{"compound": "a free-standing (101) film of 8 cation layers cut from monoclinic (P21/c) HfO2", "system": "bare", "method": "one-shot HSE06 on r2SCAN+rVV10 orbitals and geometries", "remark": "not checked against measurements; the k-mesh can miss a band edge", "ionisation energy (mean of both faces) [eV]": 7.14, "electron affinity (mean of both faces) [eV]": 1.53, "calculated band gap (counting any surface states) [eV]": 5.62}
{"compound": "slab model of the monoclinic ZrO2 (011) surface (P21/c, free-standing, 8 cation layers)", "system": "ε_xx = ε_yy = -3%, clean slab", "method": "r2SCAN+rVV10", "remark": "the same calculation in HSE06 missed its lab check; the k-mesh can miss a band edge", "ionisation energy (from the bulk band edge, mean of both faces) [eV]": 7.50}